crystal	space group	case	theory	near-Fermi-level density of states (DOS, window half-width ≈ 0.4 eV) [states/eV per atom]
NbW3S4Se4	P-6m2	-	rev-vdW-DF2	0.248
V6RhGa	Pm-3, no. 200	Fe_Rh, 1 out of 4	DFT (r2SCAN)	0.970
GeSi12C	R3m	P substituting for Ge, 1 in 4	r²SCAN+SOC	0.109
La5Pb3Sb	P63/mcm, no. 193	Sn_Pb, 16.7% Sn-doped	AM05	0.910